First-principles data

| formula | space group | case | theory | remark | result |
|---|---|---|---|---|---|
| MgCd2SnO4 (magnesium cadmium tin oxide) | Amm2 | +2% uniaxial deformation along [010] | r2SCAN+D3(BJ) | - | electron band mass 0.40 m_e |
| Ba3V2IrO9 | P63/mmc | - | r²SCAN | - | maximum local spin moment 0.680 μB |
| Ag2Cu2PBr | P4mm | - | LDA | - | crystal density 7.264 g cm⁻³; mean nearest-neighbor separation 2.442 Å; unit cell dimension a 3.719 Å; lattice parameter c 7.499 Å; Br-site bond distance averaged over the first neighbor shell 2.586 Å |
| Y2TaNbO8 (yttrium tantalum niobium oxide) | C2 | - | PBE | - | electron band mass 3.41 m_e |
| ThSi (thorium monosilicide) | P63/mmc | -3% uniaxial deformation along [0001] | r²SCAN | - | Fermi-surface average of vF 3.203 10⁵ m/s; uniaxial stress σ (positive in tension) -5.709 GPa |
| ScCu2GaO4 (scandium copper gallium oxide) | P312 | +3% (0001) biaxial strain | PBEsol | - | unit cell dimension a 5.518 Å; lattice parameter c 11.21 Å; crystal density 5.154 g cm⁻³; mean nearest-neighbor separation 1.889 Å; shortest bond length from O to its first coordination sphere 1.822 Å; maximum first-shell bond length around oxygen 2.149 Å |
| Pt4GeSi3 | Cmc21 | +0.5% biaxial strain in the (001) plane | r²SCAN | - | unit cell dimension a 7.315 Å; b-axis length 12.08 Å; lattice parameter c 5.625 Å; crystal density 12.53 g cm⁻³; mean nearest-neighbor separation 2.428 Å; shortest bond length from Pt to its first coordination sphere 2.410 Å |
| TlAsO4 (thallic arsenate) | I-4 | - | PBE+D3 | - | electron band mass 0.52 m_e |
| BaPbHf2O6 (barium lead hafnium oxide) | P4/mmm | - | PW91 | doubtful | hole eff. mass (directional harmonic avg.) 1.592 m_e |
| BiGaSe2Te | - | nanosheet, constrained to the BiSbSe2Te lattice | SCAN | doubtful | electron affinity (EA) 5.6 eV |
| LiTi2O4 spinel | - | - | RPBE | - | electronic density of states near the Fermi level (within about 0.4 eV) 0.368 states/eV per atom |
| Ga2SeS | - | sheet | PBE | - | electron band mass 0.19 m_e |
| PbZnSSe | P3m1 | under an applied pressure of 2 GPa | optB88-vdW | - | calculated energy gap 0.7 eV |
| Nb2MoVO8 (niobium molybdenum vanadium oxide) | Pm | -1% uniaxial deformation along [100] | PBEsol | - | electronic density of states near the Fermi level (within about 0.4 eV) 0.523 states/eV per atom; spin polarisation near the Fermi level 17.94 %; maximum local spin moment 1.359 μB; strain energy Es 0.541 meV atom⁻¹; uniaxial stress σ (positive in tension) -1.386 GPa |
| TaNb3O8 (tantalum niobium oxide) | C2/m | +2% strain along [100], no Poisson relaxation | MACE-MPA-0 (machine-learned potential) | - | strain energy Es 4.442 meV atom⁻¹; uniaxial stress σ (positive in tension) 5.790 GPa |
| SnCO4 | P4/nbm | - | r²SCAN | doubtful: it includes the strain energy of another functional's geometry | E_f -1.1 eV atom⁻¹ |